When H_i in monoclinic ordered ZnSnAs1.5P0.5 in C2, monoclinic (in the growth limit that most favours this defect) is calculated with r²SCAN+rVV10 with HSE06 band edges, the formation energy in the +1 charge state with the Fermi level at the valence band maximum is 1.02 eV and the formation energy in the -1 charge state with the Fermi level at the valence band maximum is 2.72 eV. When v_Cu in chalcopyrite CuAlSe2 in I-42d, tetragonal (in the growth limit that most favours this defect) is calculated with r²SCAN with HSE06 band edges, the formation energy in the 0 charge state with the Fermi level at the valence band maximum is 0.52 eV and the formation energy in the -1 charge state with the Fermi level at the valence band maximum is 0.63 eV. We ran r²SCAN+U on the (0001) surface of CoMoF6 in R-3 (ending in Co over 3 F, from the bulk band edges) and found that its ionization energy is 8.57 eV. We ran r²SCAN+rVV10 on orthorhombic HfGeS4 in Cmc21, orthorhombic and found that its E_exf is 20.6 meV/Å^2, its layer exfoliation energy (ΔE_exf) is 62 meV atom⁻¹ and its monolayer ionization energy is 5.64 eV. We ran PBE0 on the P_Si–C_N center in sinoite (Si2N2O) and found that its charge-state transition level (+1/0) referenced to the VBM is 1.81 eV and its charge-state transition level (0/-2) referenced to the VBM is 6.06 eV. We ran DFT (r2SCAN) on a small electron polaron in wolframite-type ZnWO4 and found that its polaron binding energy is 0.10 eV, its trap level below the conduction band edge is 0.68 eV, its distortion energy E_dist is 0.58 eV and its activation energy for hopping is 0.04 eV. When a (001)-oriented surface of tetragonal Nb3As in P42/n, tetragonal (terminated by Nb (out of NbAs) over As (out of NbAs) and 2 Nb) is calculated with DFT (r2SCAN), the workfunction is 4.05 eV. We ran r²SCAN with HSE06 band edges on Y on Sr's site in SrZnF4 in I41/a (in the growth that favours it most) and found that its formation energy in the +1 charge state with the Fermi level at the valence band maximum is -4.93 eV, its formation energy in the 0 charge state with the Fermi level at the valence band maximum is 1.40 eV and its formation energy in the -1 charge state with the Fermi level at the valence band maximum is 7.98 eV. We ran DFT (r2SCAN) on Ti5Ga2C3 in R-3m and found that its E_form is -0.90 eV per atom. When a statistically disordered mixed crystal of Nb3Te0.5Ga0.5 in Pm-3n, cubic is calculated with DFT (r2SCAN), the V/N is 17.8 Å³ per atom. We ran hybrid DFT (HSE06) on the v_As–Be_Ga center in GaAs (remark: the host may rearrange around Be_Ga–v_As(-2); v_As can rearrange into a lower defect) and found that its binding energy E_b (positive means attraction) for (Be_Ga-v_As)⁻² formed from Be_Ga⁻¹ + v_As⁻¹ is -0.15 eV. We ran r²SCAN+U on the (010) surface of Sr3NiInO6 in C2/c (ending in 2 Sr over 2 O) and found that its outward shift δz of outer Sr atoms with respect to mid-slab is -0.21 Å. We ran DD-RSH-CAM on B_Ti in rutile (TiO2) and found that its charge-state transition level (+3/+2) referenced to the VBM is 1.29 eV, its charge-state transition level (+3/+2) under the CBM is 2.78 eV, its charge-state transition level (+2/-1) referenced to the VBM is 1.34 eV and its charge-state transition level (+2/-1) under the CBM is 2.73 eV. When Mn diffusing interstitially in ordered zinc blende Si0.5Ge0.5 (neutral charge state, unpaired electrons: 3) is calculated with RPA+ on HSE06's orbitals, the 3D migration barrier is 0.58 eV. We ran r²SCAN with HSE06 band edges on v_H in hexagonal LiMg4Os2H13 in P63/mmc, hexagonal (2b lattice site, (x, y, z) = (0, 0, 0.25), host decomposition phases as chemical reservoirs) (remark: further charges may be stable) and found that its formation energy in the +1 charge state with the Fermi level at the valence band maximum is -2.35 eV, its formation energy in the 0 charge state with the Fermi level at the valence band maximum is 0.81 eV and its formation energy in the -1 charge state with the Fermi level at the valence band maximum is 4.29 eV. We ran DFT (r2SCAN) on the (100) surface of Y6Al2O in Fm-3m (ending in Y4O over Y2Al2 and, on the other side, ending in Y2Al2 over Y4O) and found that its averaged surface energy E_surf is 1.02 J/m^2 and its mean tensile surface stress averaged over in-plane directions is 1.4 N/m. We ran hybrid DFT (HSE06) on the O_i–C_Si center in 4H-SiC in P63mc, hexagonal (remark: C_Si–O_i(+3) can rearrange into a lower defect; the host may rearrange around C_Si–O_i(+3); C_Si–O_i(+1) can rearrange into a lower defect; C_Si–O_i can rearrange into a lower defect) and found that its charge-state transition level (+3/+1) referenced to the VBM is 0.14 eV and its charge-state transition level (+3/+1) under the CBM is 3.00 eV. When Ni_Zn in rhombohedral KZn4P3 in R-3m, rhombohedral (Wyckoff position 6c at (0, 0, 0.2)) is calculated with DD-RSH-CAM, the charge-state transition level (0/-1) referenced to the VBM is 0.94 eV and the charge-state transition level (0/-1) under the CBM is 0.47 eV. We ran DFT (r2SCAN) on the (001) surface of YCuHfS4 in Imma (ending in Cu over 2 S, from the bulk band edges) and found that its electron affinity χ is 4.84 eV. We ran DFT (r2SCAN) on a (011)-oriented surface of orthorhombic Mn3B4 in Immm, orthorhombic (terminated by a half layer of Mn over Mn and B) and found that its sphere-integrated magnetic moment of the topmost manganese atoms is 3.10 μ_B. We ran r²SCAN with HSE06 band edges on v_Tb in xenotime TbPO4 and found that its emission bandwidth at 300 K for electron capture by a center of charge -2 is 0.80 eV. When the (11-20) surface of KZnBe3F9 in P-6c2 (ending in half a plane of Be2F4 over F, from the bulk band edges) is calculated with hybrid DFT (HSE06), the ionization energy is 10.86 eV. We ran r²SCAN+U+rVV10 on orthorhombic Cr2O5 in Pmmn, orthorhombic and found that its calculated single-layer band gap is 1.71 eV and its calculated minimum direct band gap of the monolayer is 1.84 eV. We ran hybrid DFT (HSE06) on F_O in tetragonal K2UO4 in I4/mmm, tetragonal (reduced coordinates (0, 0, 0.15), position 4e) and found that its charge-state transition level (+1/0) referenced to the VBM is 2.28 eV and its charge-state transition level (+1/0) under the CBM is 1.64 eV.